low-density amorphous structure of InGaZnO4 at 4.75 grams per cubic centimetre, In atom (neighbours O at 2.08, 2.08, 2.12, 2.24, 2.28 and 2.39 Å; nearest metal Ga at 3.01 Å), non-defective cell, melt-quench realization 2 / r2SCAN ΔSCF (remark: not checked against measurements; a learned potential made the glass) / core-level In 3d binding-energy shift (relative to its element's mean in the defect-free film) -0.51 eV
amorphous In-Ga-Zn oxide (In:Ga:Zn = 4:1:1), In atom (neighbours O at 2.05, 2.09, 2.14 and 2.20 Å; H at 1.85 Å; nearest metal In at 3.08 Å; 1.85 Å from the defect) at interstitial H (charge -1; as H on metal; nearest metals In at 1.9 Å, In at 2.1 Å, In at 2.9 Å, In at 3.0 Å and Zn at 3.4 Å) / r2SCAN ΔSCF (remark: not checked against measurements; a learned potential made the glass; usually not the lowest form at this charge; without the cell's charged background, about 0.2 eV higher per unit of positive charge) / core-level In 3d binding-energy shift (relative to its element's mean in the defect-free film) -0.08 eV
amorphous In-Ga oxide (In:Ga = 3:1), In atom (neighbours O at 2.07, 2.07, 2.12, 2.18 and 2.34 Å; nearest metal In at 3.08 Å; 3.35 Å from the defect) at interstitial H (charge +1; as a hydroxyl; nearest metals Ga at 2.3 Å, In at 2.6 Å, In at 2.8 Å, In at 3.0 Å and In at 3.0 Å) / LAK ΔSCF on r2SCAN geometries (remark: not checked against measurements; a learned potential made the glass; without the cell's charged background, about 0.2 eV higher per unit of positive charge) / core-level In 3d binding-energy shift (relative to its element's mean in the defect-free film) 0.14 eV
a-In-Zn-O (cation ratio In:Zn = 1:1), In atom (neighbours O at 2.11, 2.16, 2.18, 2.30, 2.45 and 2.47 Å; nearest metal Zn at 2.95 Å), non-defective cell, melt-quench realization 3 / LAK ΔSCF on r2SCAN geometries (remark: not checked against measurements; a learned potential made the glass) / core-level In 3d binding-energy shift (relative to its element's mean in the defect-free film) 0.64 eV
amorphous In-Ga-Zn oxide (In:Ga:Zn = 1:3:2), In atom (with a share of the trapped electrons; neighbours O at 2.08, 2.19 and 2.37 Å; nearest metal Ga at 2.71 Å; 2.96 Å from the defect) at an O vacancy holding one H (charge -1; as H on metal; the missing O was bonded to 1 In and 2 Ga; nearest metals Ga at 1.8 Å, Ga at 2.0 Å, Ga at 2.8 Å, In at 3.0 Å and Zn at 3.3 Å) / r2SCAN ΔSCF (remark: not checked against measurements; a learned potential made the glass; metals trap two of the electrons, and in HSE06 such forms are almost never as stable as charge +1; includes a lasting rearrangement of the glass; without the cell's charged background, about 0.2 eV higher per unit of positive charge) / core-level In 3d binding-energy shift (relative to its element's mean in the defect-free film) -0.28 eV
epitaxial In0.5Al0.5As constrained to the in-plane lattice of its In0.5Ga0.5As(001) substrate, In atom (bonded to 4 As at 2.62 Å; 6.6 Å into the In0.5Al0.5As from the interface) in a stack / HSE06 ΔSCF (remark: atoms' shifts narrowly missed their lab check; one small model of the interface; the alloy is an ordered stand-in; includes this model's interface dipole) / core-level In 3d binding-energy shift (relative to the mean line inside the In0.5Ga0.5As) 0.08 eV
amorphous In-Ga-Zn-O (In:Ga:Zn = 2:1:1), In atom (neighbours O at 2.04, 2.14, 2.23 and 2.31 Å; H at 1.86 Å; nearest metal In at 3.13 Å; 1.86 Å from the defect) at an O vacancy holding two H (charge 0; as two H on metals; the missing O was bonded to 3 In and 1 Zn; nearest metals In at 2.0 Å, In at 2.2 Å, In at 2.3 Å, Zn at 3.1 Å and Ga at 3.6 Å) / r2SCAN ΔSCF (remark: not checked against measurements; a learned potential made the glass) / core-level In 3d binding-energy shift (relative to its element's mean in the defect-free film) 0.30 eV
amorphous In-Ga-Zn-O (In:Ga:Zn = 5:1:3), In atom (with a share of the trapped electrons; neighbours O at 2.07, 2.18, 2.29 and 2.46 Å; nearest metal In at 2.87 Å; 3.53 Å from the defect) at interstitial H (charge -1; as a hydroxyl; nearest metals Zn at 2.6 Å, In at 2.8 Å, In at 2.9 Å, In at 3.1 Å and In at 3.1 Å) / HSE06 ΔSCF on r2SCAN geometries (remark: not checked against measurements; a learned potential made the glass; metals trap two of the electrons, and in HSE06 such forms are almost never as stable as charge +1; includes a lasting rearrangement of the glass; without the cell's charged background, about 0.2 eV higher per unit of positive charge) / core-level In 3d binding-energy shift (relative to its element's mean in the defect-free film) -0.14 eV
amorphous In-Ga-Zn oxide (In:Ga:Zn = 3:2:1), nearest metal to an H on metal at interstitial H (charge -1) / r2SCAN ΔSCF (remark: not checked against measurements; a learned potential made the glass; without the cell's charged background, about 0.2 eV higher per unit of positive charge; some sites aren't minima in HSE06; most sites probably have a lower form) / core-level In 3d binding-energy shift (relative to its element's mean in the defect-free film, mean over 4 sites where that is In) -0.28 eV / core-level In 3d binding-energy shift (relative to its element's mean in the defect-free film, lowest of 4 sites where that is In) -0.44 eV / core-level In 3d binding-energy shift (relative to its element's mean in the defect-free film, highest of 4 sites where that is In) 0.05 eV
amorphous In-Ga-Zn-O (In:Ga:Zn = 2:1:2), In atom (neighbours O at 2.08, 2.12, 2.14, 2.21 and 2.28 Å; nearest metal Zn at 3.05 Å; 3.85 Å from the defect) at interstitial H (charge +1; as a hydroxyl; nearest metals Ga at 2.3 Å, Zn at 2.4 Å, Ga at 2.5 Å, Ga at 2.9 Å and In at 3.3 Å) / r2SCAN ΔSCF (remark: not checked against measurements; a learned potential made the glass; includes a lasting rearrangement of the glass; without the cell's charged background, about 0.2 eV higher per unit of positive charge) / core-level In 3d binding-energy shift (relative to its element's mean in the defect-free film) 0.25 eV
amorphous In-Zn oxide (In:Zn = 2:1), In atom (with a share of the trapped electrons; neighbours O at 2.14, 2.23, 2.23, 2.26 and 2.48 Å; nearest metal Zn at 3.07 Å; 3.73 Å from the defect) at interstitial H (charge -1; as a hydroxyl; nearest metals Zn at 2.6 Å, In at 2.7 Å, In at 2.8 Å, Zn at 2.9 Å and In at 3.1 Å) / LAK ΔSCF on r2SCAN geometries (remark: not checked against measurements; a learned potential made the glass; it may ionize in a larger cell; metals trap two of the electrons, and in HSE06 such forms are almost never as stable as charge +1; without the cell's charged background, about 0.2 eV higher per unit of positive charge) / core-level In 3d binding-energy shift (relative to its element's mean in the defect-free film) -0.30 eV
bixbyite indium oxide, hydrogen-zinc pair (H_i–Zn_In), charge 0, on the In site with 6 O at 2.13 to 2.23 Å, atom: In with 6 O at 2.12 to 2.50 Å, 3.4 Å from the defect / HSE06 ΔSCF on r2SCAN geometries (remark: such values missed their lab check, which had only other elements) / core-level In 3d binding-energy shift (relative to the same site in the perfect crystal) 0.25 eV / core-level In 3d binding-energy shift (relative to the mean over In's sites in the perfect crystal) 0.26 eV
a-In-Ga-O (cation ratio In:Ga = 1:1), In atom (neighbours O at 2.10, 2.12, 2.18, 2.19, 2.24 and 2.28 Å; nearest metal Ga at 3.21 Å), non-defective cell, melt-quench realization 1 / HSE06 ΔSCF on r2SCAN geometries (remark: not checked against measurements; a learned potential made the glass) / core-level In 3d binding-energy shift (relative to its element's mean in the defect-free film) -0.27 eV
amorphous In-Ga-Zn-O (In:Ga:Zn = 4:2:3), In atom (neighbours O at 2.04, 2.07, 2.11, 2.19 and 2.34 Å; nearest metal Ga at 3.31 Å; 2.31 Å from the defect) at an O vacancy (charge +2; the missing O was bonded to 3 In; nearest metals In at 2.3 Å, In at 2.4 Å, In at 2.7 Å, Ga at 3.0 Å and Zn at 3.1 Å) / HSE06 ΔSCF on r2SCAN geometries (remark: not checked against measurements; a learned potential made the glass; includes a lasting rearrangement of the glass; without the cell's charged background, about 0.2 eV higher per unit of positive charge) / core-level In 3d binding-energy shift (relative to its element's mean in the defect-free film) 0.67 eV
amorphous In-Ga-Zn-O (In:Ga:Zn = 2:3:1), In atom (neighbours O at 2.07, 2.10, 2.13, 2.15, 2.27 and 2.53 Å; nearest metal Zn at 3.10 Å), non-defective cell, melt-quench realization 1 / r2SCAN ΔSCF (remark: not checked against measurements; a learned potential made the glass) / core-level In 3d binding-energy shift (relative to its element's mean in the defect-free film) -0.49 eV
amorphous In-Ga-Zn-O (In:Ga:Zn = 3:1:1), In atom (neighbours O at 2.04, 2.12, 2.23, 2.25 and 2.46 Å; H at 1.96 Å; nearest metal Ga at 3.00 Å; 1.96 Å from the defect) at interstitial H (charge -1; as H on metal; nearest metals In at 2.0 Å, In at 2.0 Å, In at 2.8 Å, In at 2.9 Å and In at 3.0 Å) / r2SCAN ΔSCF (remark: not checked against measurements; a learned potential made the glass; usually not the lowest form at this charge; includes a lasting rearrangement of the glass; without the cell's charged background, about 0.2 eV higher per unit of positive charge) / core-level In 3d binding-energy shift (relative to its element's mean in the defect-free film) -0.26 eV
amorphous In-Ga-Zn-O (In:Ga:Zn = 2:1:3), In atom (with a share of the trapped electrons; neighbours O at 2.14, 2.21 and 2.30 Å; nearest metal Zn at 2.83 Å; 2.73 Å from the defect) at interstitial H (charge -1; as a hydroxyl; nearest metals Zn at 2.5 Å, Zn at 2.5 Å, Zn at 2.6 Å, In at 2.7 Å and In at 2.7 Å) / HSE06 ΔSCF on r2SCAN geometries (remark: not checked against measurements; a learned potential made the glass; metals trap two of the electrons, and in HSE06 such forms are almost never as stable as charge +1; includes a lasting rearrangement of the glass; without the cell's charged background, about 0.2 eV higher per unit of positive charge) / core-level In 3d binding-energy shift (relative to its element's mean in the defect-free film) -0.43 eV
amorphous In-Ga-Zn-O (In:Ga:Zn = 3:1:2), In atom (with a share of the trapped electrons; neighbours O at 2.11, 2.22, 2.23 and 2.41 Å; nearest metal In at 2.84 Å; 5.45 Å from the defect) at interstitial H (charge -1; as a hydroxyl; nearest metals Ga at 2.4 Å, In at 2.6 Å, Zn at 2.7 Å, In at 2.7 Å and In at 2.9 Å) / r2SCAN ΔSCF (remark: not checked against measurements; a learned potential made the glass; metals trap two of the electrons, and in HSE06 such forms are almost never as stable as charge +1; includes a lasting rearrangement of the glass; without the cell's charged background, about 0.2 eV higher per unit of positive charge) / core-level In 3d binding-energy shift (relative to its element's mean in the defect-free film) -0.06 eV
amorphous In-Ga-Zn-O (In:Ga:Zn = 5:1:6), In atom (with a share of the trapped electrons; neighbours O at 2.08, 2.16 and 2.19 Å; H at 2.24 Å; nearest metal Zn at 2.56 Å; 1.97 Å from the defect) at an O vacancy holding one H (charge -1; as H on metal; the missing O was bonded to 2 In and 2 Zn; nearest metals Zn at 1.8 Å, In at 2.0 Å, Zn at 2.3 Å, In at 2.7 Å and In at 3.7 Å) / LAK ΔSCF on r2SCAN geometries (remark: not checked against measurements; a learned potential made the glass; it may ionize in a larger cell; metals trap two of the electrons, and in HSE06 such forms are almost never as stable as charge +1; without the cell's charged background, about 0.2 eV higher per unit of positive charge) / core-level In 3d binding-energy shift (relative to its element's mean in the defect-free film) -0.77 eV
a-In-Zn-O (cation ratio In:Zn = 1:5), metal with a share of the trapped electrons at an O vacancy (charge 0) / r2SCAN ΔSCF (remark: not checked against measurements; a learned potential made the glass; some sites may ionize in a larger cell) / core-level In 3d binding-energy shift (relative to its element's mean in the defect-free film, mean over 5 sites where that is In) -0.22 eV / core-level In 3d binding-energy shift (relative to its element's mean in the defect-free film, lowest of 5 sites where that is In) -0.49 eV / core-level In 3d binding-energy shift (relative to its element's mean in the defect-free film, highest of 5 sites where that is In) 0.06 eV / scatter (1σ) of the core-level In 3d binding-energy shift (over 5 sites where that is In) 0.21 eV / core-level Zn 2p binding-energy shift (relative to its element's mean in the defect-free film, mean over 9 sites where that is Zn) -0.03 eV / core-level Zn 2p binding-energy shift (relative to its element's mean in the defect-free film, lowest of 9 sites where that is Zn) -0.45 eV
amorphous In-Ga-Zn oxide (In:Ga:Zn = 2:2:1), In atom (neighbours O at 2.10, 2.12, 2.13 and 2.19 Å; H at 1.81 Å; nearest metal Zn at 3.11 Å; 1.81 Å from the defect) at interstitial H (charge -1; as H on metal; nearest metals In at 1.8 Å, Ga at 1.9 Å, Zn at 3.3 Å, In at 3.4 Å and In at 3.4 Å) / r2SCAN ΔSCF (remark: not checked against measurements; a learned potential made the glass; usually not the lowest form at this charge; includes a lasting rearrangement of the glass; without the cell's charged background, about 0.2 eV higher per unit of positive charge) / core-level In 3d binding-energy shift (relative to its element's mean in the defect-free film) -0.14 eV
a-In-Zn-O (cation ratio In:Zn = 5:1), nearest metal to an H on metal at interstitial H (charge -1) / LAK ΔSCF on r2SCAN geometries (remark: not checked against measurements; a learned potential made the glass; without the cell's charged background, about 0.2 eV higher per unit of positive charge; some sites include a lasting rearrangement of the glass; most sites probably have a lower form) / core-level In 3d binding-energy shift (relative to its element's mean in the defect-free film, mean over 7 sites where that is In) -0.25 eV / core-level In 3d binding-energy shift (relative to its element's mean in the defect-free film, lowest of 7 sites where that is In) -0.87 eV / core-level In 3d binding-energy shift (relative to its element's mean in the defect-free film, highest of 7 sites where that is In) 0.19 eV / core-level In 3d binding-energy shift (relative to its element's mean in the defect-free film, mean over the 3 sites where it's bonded to 4 O and 1 H) -0.35 eV / core-level In 3d binding-energy shift (relative to its element's mean in the defect-free film, mean over the 4 sites where it's bonded to 5 O and 1 H) -0.17 eV
a-In-Ga-O (cation ratio In:Ga = 2:1), In atom (neighbours O at 2.07, 2.08, 2.19, 2.20 and 2.24 Å; nearest metal Ga at 3.28 Å; 2.59 Å from the defect) at an O vacancy (charge +2; the missing O was bonded to 2 In and 1 Ga; nearest metals Ga at 1.8 Å, In at 2.5 Å, In at 2.6 Å, In at 2.9 Å and In at 3.4 Å) / HSE06 ΔSCF on r2SCAN geometries (remark: not checked against measurements; a learned potential made the glass; includes a lasting rearrangement of the glass; without the cell's charged background, about 0.2 eV higher per unit of positive charge) / core-level In 3d binding-energy shift (relative to its element's mean in the defect-free film) 0.51 eV
amorphous In-Ga-Zn-O (In:Ga:Zn = 1:2:1), In atom (neighbours O at 2.08, 2.08, 2.14, 2.19 and 2.20 Å; nearest metal Ga at 3.23 Å), non-defective cell, melt-quench realization 3 / LAK ΔSCF on r2SCAN geometries (remark: not checked against measurements; a learned potential made the glass) / core-level In 3d binding-energy shift (relative to its element's mean in the defect-free film) 0.36 eV